compound & symmetry & system & theory & remark & result \\
\hline
pristine Ru(0001) & - & F atom (in F5W; bonded to W, and to Ru of the surface; F-W 2.04 Å, F-surface Ru 2.27 Å; one of 2 alike) of the adsorbed product of the step WF6 → WF5* + F*, adsorbed at an areal density of 0.99/nm² & r2SCAN ΔSCF on r2SCAN+rVV10 geometries & its lab check passed, but had no case like this; the product may have lower forms & F 1s binding energy (referenced to the Fermi level, calibrated to one measured line) 683.62 eV \\
Si-I & - & H$_\text{i}$–Au$_\text{Si}$ center, charge 0, spin 1, about Cs symmetry, nucleus: Si with 1 H at 1.69 Å, 3 Si at 2.33 to 2.35 Å and 1 Au at 2.55 Å, 2.55 Å from the atom with the most spin & DD-PBE0 on HSE06 geometries & the ground state is unsure & atomic spin population (Voronoi partitioning) 0.092 electrons \\
a 4-atom Ti cluster on bare AlN(10-10) & - & lowest form found, unreacted with the surface & HSE06+D3(BJ)//r2SCAN+rVV10 & the same calculation in r2SCAN+rVV10 missed its lab check; a much lower form may have been missed; the program warned about an electronic state; the flat form isn't level & dissociation energy into adsorbed 2-atom and 2-atom clusters 1.70 eV \\
ZnInGaO4 & R3m & Be on In's site & r2SCAN with HSE06 band edges & a charge may not be stable; the host's gap may be too narrow; the carriers probably lie mostly on the host's atoms; this method missed its lab check & double donor level (+2/+1) above E$_{v}$ 0.88 eV; double donor level (+2/+1) below E$_{c}$ 2.15 eV \\
SiO$_{2}$(101) (α-cristobalite, 4.9 F nm⁻²) & - & surface F atom (bonded to Si; level with the surface's top heavy atom; one of 4 alike) & PBEsol ΔSCF on r2SCAN+rVV10 geometries & its lab check passed, but had no case like this & F 1s binding energy (referenced to the vacuum level, calibrated to one measured line) 693.26 eV \\
fcc Al & - & Ta$_\text{Al}$ center & DFT-PBEsol & this method missed its lab check & triply degenerate eigenvalue of the elastic dipole tensor (> 0 for dilatation of the crystal) -0.1 eV \\
amorphous InZnO_x (In/Zn = 1/3) & - & O atom (bonded to 1 In and 3 Zn; 2.84 Å from the defect) at an O vacancy holding one H (charge +1; as H on metal; the missing O was bonded to 1 In and 3 Zn; nearest metals Zn at 1.7 Å, In at 2.1 Å, Zn at 2.2 Å, Zn at 2.5 Å and Zn at 3.1 Å) & DFT-r2SCAN & not checked against measurements; a learned potential made the glass; without the cell's charged background, about 0.2 eV higher per unit of positive charge; with the core hole its sign may differ & O 1s BE shift (initial state only) vs. mean O BE of the defect-free film 0.19 eV; initial-state O 1s core-level shift (CLS) from the same atom's binding energy in the pristine structure 0.25 eV \\
hexagonal Si$_{3}$Ti$_{5}$ & P6$_{3}$/mcm & Ni$_\text{i}$ center & optB86b-vdW on r2SCAN geometries & not checked against measurements; a lower electronic state may exist & heat of solution of Ni from bulk nickel 0.29 eV \\